Calculated properties

Formula  System  Theory  Remark  Formation energy at the most stable site (charge +2) [eV]  Formation energy at the most stable site (charge 0) [eV]
oxygen vacancy (V_O) in a-InGaZnO4  168-atom sample no. 7, Fermi level at the conduction band minimum, against ½O2  HSE06  a learned potential made the glass; not checked against measurements  1.83  2.44